DFT results

PET-OMat-S (machine-learned potential) predicts that a Ni-for-Ru substitution in Ti$_{3}$Ru (space group Cmcm, #63) (on 1 of 8 sublattice sites) has a substitution energy E$_{sub}$ of 0.88 eV. mBEEF predicts that Sn substituting for As (site 1 of 4) in Hf3Ni4As4 (space group P1) (1 in 12) has a density of electronic states g(E) within roughly 0.4 eV on either side of the Fermi level of 0.351 states/eV per atom. GGA-PBEsol gives KNiIrCl$_{6}$ (space group P312, #149) a highest spin magnetic moment among all atomic sites of 1.403 μ_B. v2-sregTM gives the (100) face of Sc$_{2}$Zn$_{2}$Sn (space group P4/mbm, #127) (slab thickness = 13.6 Å) a density of electronic states g(E) within roughly 0.2 eV on either side of the Fermi level of 0.687 states/eV per atom. SCAN+rVV10 predicts that a S-for-O substitution (next to 1 W) in WO$_{3}$ (space group P6$_{3}$/mcm, #193) (on 1 of 18 sublattice sites) (remark: doubtful: it includes the strain energy of another functional's geometry) has a substitution energy E$_{sub}$ of 3.30 eV. r²SCAN predicts that a neutral Pd vacancy (next to 5 In and 7 Pd) in Pd2In (space group C2/m) (36-atom cell) has a density of electronic states g(E) within roughly 0.4 eV on either side of the Fermi level of 0.318 states/eV per atom. HSE gives Nb$_{2}$VAu (space group P4/mmm, #123) a theoretical band gap of 0.00 eV. GGA-PBEsol gives Ga$_{3}$AlAs$_{4}$ (space group Amm2, #38) an atomic volume of 23.0 Å³ per atom. mTASK gives BaZnAl$_{3}$ (space group I4mm, #107) a density of electronic states g(E) within roughly 0.4 eV on either side of the Fermi level of 0.292 states/eV per atom. HSE gives ZnInAsTe (space group R3m, #160) a theoretical largest eigenvalue gap in the neighborhood of the Fermi level of 0.954 eV and a theoretical occupied-unoccupied gap of 0.954 eV. optPBE-vdW predicts that Fr$_{2}$N$_{2}$Br (space group C2/m, #12) has a density of electronic states g(E) within roughly 0.2 eV on either side of the Fermi level of 0.649 states/eV per atom. r²SCAN predicts that a (110)-oriented slab of DyAl (t ≈ 10 Å, outermost Dy atoms replaced with Lu) has a magnetization M of 1.22 Bohr magnetons per atom. GGA-PBEsol gives the (100) face of Mg$_{4}$Ag$_{3}$ (space group I4/mmm, #139) (slab thickness = 8.3 Å) a density of electronic states g(E) within roughly 0.2 eV on either side of the Fermi level of 0.335 states/eV per atom. mBEEF gives a Zr-for-Ta substitution (site 3 of 3) in Ta$_{3}$WO$_{6}$ (space group R3, #146) (on 1 of 12 sublattice sites) (remark: doubtful: it includes the strain energy of another functional's geometry) a substitution energy E$_{sub}$ of -2.67 eV. GGA-PBEsol predicts that TiMnSb (space group P4/nmm, #129) has a minimum optical phonon frequency ω$_{min}$ at the Γ point (imaginary modes negative) of 101.2 cm-1. HSEsol predicts that the (10$\bar{1}$0) face of Ti$_{6}$CuGa$_{2}$ (space group P$\bar{6}$2m, #189) (slab thickness = 18.8 Å) has a density of electronic states g(E) within roughly 0.2 eV on either side of the Fermi level of 0.728 states/eV per atom.